| crystal | space group | case | method | remark | result | measured |
|---|---|---|---|---|---|---|
| CuPt-ordered GaAlAs2(11-20) surface | - | 12.0 Å thick layer | HSE06@PBE | - | electron affinity 3.9 eV | - |
| Ba4CdSnAs4 | Cm, No. 8 | - | GGA-PBEsol | - | density 5.595 g/cm³; mean distance to the nearest neighbour 2.905 Å; lattice constant a 19.94 Å; lattice constant b 4.425 Å; β of the conventional cell 91.51 °; mean distance from Cd to its 4 nearest neighbours 2.876 Å | - |
| MnTe2 (manganese ditelluride) | Pa-3, No. 205 | (001) face, 13.4 Å thick layer | GGA-PBE | - | density of states within about 0.2 eV of the Fermi level 0.564 states/eV per atom; spin polarisation near the Fermi level 5.68 %; largest spin moment on one atom 3.486 μB | - |
| In2MoO6(001) surface | P4_2/mnm, No. 136 | 4.8 Å thick layer | GGA-PBEsol | doubtful: it includes the strain energy of another functional's geometry | surface energy 1.5 J/m2 | - |
| wurtzite aluminum nitride | - | neutral V_Al defect, 36-site supercell | GGA-PBEsol | - | net spin moment of the cell 3.001 μB; largest spin moment on one atom 0.414 μB | - |
| ZrN (zirconium nitride) | P6_3/mmc, No. 194 | neutral H_i defect, supercell of 36 atoms, under zirconium-rich conditions | SevenNet-0 (machine-learned potential) | - | formation energy 0.6 eV | - |
| MoNbS4 | - | free-standing 2D crystal | r²SCAN | - | work function 6.2 eV | - |
| W2GeSi3 | Cmmm, No. 65 | - | SevenNet-0 (machine-learned potential) | - | shear modulus (Hill average) 59.68 GPa; Young's modulus (Hill average) 162.7 GPa | - |
| Ga3Al2AsSb4 | Cm, No. 8 | - | PET-OMat-S (machine-learned potential) | - | volume 29 Å³/atom | - |
| Na9Sb2P | C2/m, No. 12 | Te_Sb defect, 1 out of 4 | GGA-PBEsol | - | calculated widest gap near the Fermi level 0.292 eV; calculated gap between filled and empty levels 0.000 eV | - |
| InAl2P3 | P3m1 | (11-20) surface, 8.0 Å film | PET-OMAD-S+D3(BJ) (machine-learned potential) | - | surface energy 1.1 J/m2 | - |
| Sr2NF | R-3m | - | GGA-PBE | - | lattice constant a 3.790 Å; lattice constant c 18.71 Å; density 4.457 g/cm³; mean distance to the nearest neighbour 2.637 Å; shortest distance between two atoms 2.583 Å | - |
| rock-salt calcium selenide | - | - | LDA | - | shear modulus (Hill average) 38.94 GPa; Young's modulus (Hill average) 95.02 GPa; elastic constant C11 130.5 GPa; elastic constant C12 19.56 GPa; elastic constant C44 30.63 GPa; Poisson's ratio (Hill average) 0.220 | - |
| CdZnS2 | P3m1 | (11-20) surface, 5.9 Å film | PBE0@PBE | - | calculated band gap 4.1 eV | - |
| TiWSi4(110) surface | F222, No. 22 | 4.0 Å thick layer | optB88-vdW | - | density of states within about 0.2 eV of the Fermi level 0.485 states/eV per atom | - |
| MgCd3S2Te2(11-20) surface | R3m, No. 160 | 10.8 Å thick layer | r²SCAN | - | ionization energy 5.7 eV | - |
| SnCdSeTe(11-20) surface | R3m, No. 160 | 8.5 Å thick layer | GGA-PBEsol | - | ionization energy 4.5 eV | - |
| Si2CGe(100) surface | P-4m2, No. 115 | 12.2 Å thick layer | GGA-PBEsol | - | work function 4.4 eV | - |
| In3Al2P2As3 | Cm | neutral Al-on-In antisite (next to 4 As), 30-atom cell, from the pure elements | GGA-PBEsol | doubtful: it includes the strain energy of another functional's geometry | formation energy -0.5 eV | - |
| IrPtO4(100) surface | P-42_1m, No. 113 | 9.1 Å thick layer | GGA-PBE | - | density of states within about 0.2 eV of the Fermi level 0.608 states/eV per atom | - |
| AgInBi(100) surface | Imm2, No. 44 | 8.0 Å thick layer | RPBE | - | density of states within about 0.2 eV of the Fermi level 0.373 states/eV per atom | - |
| fcc copper(001) surface | - | 10.9 Å thick layer | GGA-PBE | - | work function 4.5 eV | work function 4.59 eV (fcc, single crystal, (001) face) |
| ε-FeSi-type nickel monosilicide(001) surface | - | 6.7 Å thick layer | SevenNet-0 (machine-learned potential) | - | surface energy 0.7 J/m2 | - |
| InAl6(100) surface | C2/m, No. 12 | 4.7 Å thick layer | GGA-PBE | - | work function 3.9 eV | - |